First-principles data

FeSi-type AlPt, (001) slab, 9.8 Å film by DFT (PBE) -> surface energy σ 1.38 J/m2
CGeSi2 in #122 by DFT (PBEsol) -> unit-cell parameter a 4.969 Å, cell length c 9.603 Å, theoretical density 3.945 g/cm3, mean nearest-neighbor separation 2.044 Å, average distance between Ge and its 4 nearest neighbours 2.357 Å
AuNa4Pb4Pd3 in #21 by DFT (PBEsol) -> E_f -0.27 eV/atom
ClHfN, niobium on the hafnium site in a sheet, 1 in 8 by DFT (LDA) (remark: doubtful) -> total spin magnetic moment of the cell 0.001 μB, max. atomic spin moment ms 0.000 μB
MnS8Ta4 in #194, neutral tantalum-site vacancy (site 2 of 2), 26-atom cell by DFT (PBE) -> average outward displacement of the defect's nearest neighbors 0.077 Å, maximum displacement of a host atom from its unrelaxed position 0.191 Å
TaTi in #221 by MACE-MPA-0 (machine-learned potential) -> mixing enthalpy (reference states: Ta and Ti, both in space group Im-3m) 63.71 meV per atom
B3GaN2P2 in #8 by DFT (PBE) (remark: doubtful: it includes the strain energy of another functional's geometry) -> E_f -0.24 eV/atom
O4SiZr in #141, (110) slab, 7.0 Å film by DFT (LDA) -> surface energy σ 1.53 J/m2